r2SCAN meta-GGA predicts that hexagonal BaPdO3 in P6_3/mmc, #194 has a magnetic moment of 0.0 Bohr magnetons per atom.
r2SCAN meta-GGA predicts that monoclinic SiO(SO4) in C2/c, #15 has a magnetic moment of 0.0 Bohr magnetons per atom.
r2SCAN meta-GGA predicts that tetragonal Lu2Nb3N in P4/nmm, #129 (remark: the magnetic order is undecided) has a magnetic moment of 0.0 Bohr magnetons per atom.
r2SCAN meta-GGA predicts that monoclinic VSbO5 in C2/c, #15 has a magnetic moment of 0.0 Bohr magnetons per atom.
r2SCAN+rVV10 predicts that tetragonal La8Pb5Sb in I-4, #82 has a magnetic moment of 0.0 Bohr magnetons per atom.
r2SCAN meta-GGA gives triclinic Ca2Cd15Al2Si6O32 in P-1, #2 a magnetic moment of 0.0 Bohr magnetons per atom.
r2SCAN+rVV10 gives tetragonal Na3VSe4 in P-42_1c, #114 a magnetic moment of 0.0 Bohr magnetons per atom.
r2SCAN meta-GGA gives orthorhombic RhPtSb2 in Pnnm, #58 a magnetic moment of 0.0 Bohr magnetons per atom.
vdW-DF3-opt2 predicts that tetragonal CsCu2Sb in P4/nmm, #129 has a magnetic moment of 0.0 Bohr magnetons per atom.
r2SCAN+rVV10 predicts that orthorhombic K7BaSbTe3 in Immm, #71 has a magnetic moment of 0.0 Bohr magnetons per atom.
r2SCAN+rVV10 predicts that monoclinic CsThCuPo3 in P2_1/m, #11 has a magnetic moment of 0.0 Bohr magnetons per atom.
r2SCAN meta-GGA gives BeAl2SiO6 in Pna21 a magnetic moment of 0.0 Bohr magnetons per atom.
r2SCAN meta-GGA predicts that KLiRh2Pb5 in I4/mcm has a magnetic moment of 0.0 Bohr magnetons per atom.
r2SCAN meta-GGA gives monoclinic CsNa3LiCa2Lu9O18 in Cm, #8 a magnetic moment of 0.0 Bohr magnetons per atom.
r2SCAN+rVV10 gives hexagonal Cu3P in P6_3/mmc, #194 a magnetic moment of 0.0 Bohr magnetons per atom.
r2SCAN+D4 gives trigonal LiPt4Te4 in P-3m1, #164 a magnetic moment of 0.0 Bohr magnetons per atom.
r2SCAN meta-GGA predicts that rhombohedral Sc2Hf3C4N in R-3m, #166 has a magnetic moment of 0.0 Bohr magnetons per atom.
HSE06+D3 predicts that monoclinic PbThO4 in P2_1/c, #14 has a magnetic moment of 0.0 Bohr magnetons per atom.
GGA-PBEsol predicts that cubic Pd6InBBi in F-43m, #216 has a magnetic moment of 0.0 Bohr magnetons per atom.
r2SCAN+rVV10 predicts that orthorhombic NaSb2Te2 in Immm, #71 has a magnetic moment of 0.0 Bohr magnetons per atom.
HSEsol gives triclinic Tl2GeO3 in P-1, #2 a magnetic moment of 0.0 Bohr magnetons per atom.
r2SCAN+U gives Zn2Mn3O8 in R-3m (remark: the magnetic order is undecided) a magnetic moment of 0.0 Bohr magnetons per atom.
r2SCAN meta-GGA predicts that V3WO8 in Cmmm (remark: the magnetic order is undecided) has a magnetic moment of 0.0 Bohr magnetons per atom.
r2SCAN+rVV10 gives trigonal Y2Th4SnSe12 in P-31m, #162 a magnetic moment of 0.0 Bohr magnetons per atom.